DFT results

We ran HSE06 hybrid DFT on filled Re3B-type V<sub>3</sub>PN (at the r2SCAN equilibrium geometry, lattice constants ordered a < c < b) and found that its ρλ along the a axis at constant λ is 10.8 ×10⁻¹⁶ Ω m², its product of bulk resistivity and electron mean free path for current along b, with constant mean free path is 20.1 ×10⁻¹⁶ Ω m², its c-axis ρ₀λ figure of merit in the constant-mean-free-path approximation is 14.4 ×10⁻¹⁶ Ω m² and its resistivity-mean free path product ρλ in the constant-λ approximation (from the orientationally averaged conductivity) is 14.1 ×10⁻¹⁶ Ω m².
We ran LAK on SrNiIn4 [Cmcm] (r2SCAN structure, axes a < c < b) and found that its ρλ along the a axis at constant λ is 12.2 ×10⁻¹⁶ Ω m², its product of bulk resistivity and electron mean free path for current along b, with constant mean free path is 25.3 ×10⁻¹⁶ Ω m², its c-axis ρ₀λ figure of merit in the constant-mean-free-path approximation is 17.6 ×10⁻¹⁶ Ω m² and its resistivity-mean free path product ρλ in the constant-λ approximation (from the orientationally averaged conductivity) is 16.8 ×10⁻¹⁶ Ω m².
We ran DFT (PBEsol) on orthorhombic BaNi<sub>2</sub>P<sub>4</sub> (r2SCAN-optimized geometry with lattice parameters a < b < c) and found that its ρλ along the a axis at constant λ is 28.3 ×10⁻¹⁶ Ω m², its product of bulk resistivity and electron mean free path for current along b, with constant mean free path is 16.4 ×10⁻¹⁶ Ω m², its c-axis ρ₀λ figure of merit in the constant-mean-free-path approximation is 23.7 ×10⁻¹⁶ Ω m² and its resistivity-mean free path product ρλ in the constant-λ approximation (from the orientationally averaged conductivity) is 21.6 ×10⁻¹⁶ Ω m².
We ran DFT (PBEsol) on Zr5AgSb3 [P63/mcm] (r2SCAN structure) and found that its ρλ along the a axis at constant λ is 38.6 ×10⁻¹⁶ Ω m², its c-axis ρ₀λ figure of merit in the constant-mean-free-path approximation is 14.5 ×10⁻¹⁶ Ω m² and its resistivity-mean free path product ρλ in the constant-λ approximation (from the orientationally averaged conductivity) is 24.8 ×10⁻¹⁶ Ω m².
We ran r²SCAN + SOC on theta-TaN [P-6m2] (after r2SCAN structural relaxation) (remark: its Fermi surface is small, so slight doping could change this greatly) and found that its ρλ along the a axis at constant λ is 620 ×10⁻¹⁶ Ω m², its c-axis ρ₀λ figure of merit in the constant-mean-free-path approximation is 820 ×10⁻¹⁶ Ω m² and its resistivity-mean free path product ρλ in the constant-λ approximation (from the orientationally averaged conductivity) is 675 ×10⁻¹⁶ Ω m².
We ran HSE06 hybrid DFT on LiIrIn<sub>2</sub> [Fm-3m] (remark: not checked against measurements) and found that its product of bulk resistivity and electron mean free path, ρ₀λ, for constant mean free path is 9.73 ×10⁻¹⁶ Ω m².
We ran r2SCAN meta-GGA on enargite-type Cu<sub>3</sub>SbS<sub>4</sub> (r2SCAN-relaxed structure, c < b < a) (remark: its Fermi surface is small, so slight doping could change this greatly; it has a gap, or nearly one, in some functional, so may be no metal) and found that its ρλ along the a axis at constant λ is 1080 ×10⁻¹⁶ Ω m², its product of bulk resistivity and electron mean free path for current along b, with constant mean free path is 1610 ×10⁻¹⁶ Ω m², its c-axis ρ₀λ figure of merit in the constant-mean-free-path approximation is 1990 ×10⁻¹⁶ Ω m² and its resistivity-mean free path product ρλ in the constant-λ approximation (from the orientationally averaged conductivity) is 1470 ×10⁻¹⁶ Ω m².
We ran DFT (PBEsol) on TaPt2 [Cmcm] (r2SCAN structure, axes c < b < a) and found that its ρλ along the a axis at constant λ is 18.5 ×10⁻¹⁶ Ω m², its product of bulk resistivity and electron mean free path for current along b, with constant mean free path is 15.7 ×10⁻¹⁶ Ω m², its c-axis ρ₀λ figure of merit in the constant-mean-free-path approximation is 13.6 ×10⁻¹⁶ Ω m² and its resistivity-mean free path product ρλ in the constant-λ approximation (from the orientationally averaged conductivity) is 15.7 ×10⁻¹⁶ Ω m².
We ran HSE06 hybrid DFT on LuZn<sub>2</sub> [Imma] (r2SCAN-optimized geometry with lattice parameters a < b < c) and found that its ρλ along the a axis at constant λ is 12.0 ×10⁻¹⁶ Ω m², its product of bulk resistivity and electron mean free path for current along b, with constant mean free path is 13.4 ×10⁻¹⁶ Ω m², its c-axis ρ₀λ figure of merit in the constant-mean-free-path approximation is 18.4 ×10⁻¹⁶ Ω m² and its resistivity-mean free path product ρλ in the constant-λ approximation (from the orientationally averaged conductivity) is 14.2 ×10⁻¹⁶ Ω m².
When LaNi<sub>4</sub>B [P6/mmm] (after r2SCAN structural relaxation) is calculated with r2SCAN meta-GGA, the ρλ along the a axis at constant λ is 30.5 ×10⁻¹⁶ Ω m², the c-axis ρ₀λ figure of merit in the constant-mean-free-path approximation is 8.83 ×10⁻¹⁶ Ω m² and the resistivity-mean free path product ρλ in the constant-λ approximation (from the orientationally averaged conductivity) is 16.8 ×10⁻¹⁶ Ω m².
We ran r2SCAN meta-GGA on ReGe<sub>2</sub> [C2/m] (crystal structure from r²SCAN, cell edges b, c, a in order of increasing length) and found that its resistivity-mean free path product ρλ in the constant-λ approximation (from the orientationally averaged conductivity) is 37.2 ×10⁻¹⁶ Ω m².
When NbPtGe [Pnma] (r2SCAN-optimized geometry with lattice parameters b < a < c) is calculated with r²SCAN + SOC, the ρλ along the a axis at constant λ is 23.9 ×10⁻¹⁶ Ω m², the product of bulk resistivity and electron mean free path for current along b, with constant mean free path is 25.4 ×10⁻¹⁶ Ω m², the c-axis ρ₀λ figure of merit in the constant-mean-free-path approximation is 20.1 ×10⁻¹⁶ Ω m² and the resistivity-mean free path product ρλ in the constant-λ approximation (from the orientationally averaged conductivity) is 22.9 ×10⁻¹⁶ Ω m².